Task: estimate the r2SCAN+U result for the zinc nickel oxide ZnNi3O7 [R-3].
Answer: volume 10.0 Å³ per atom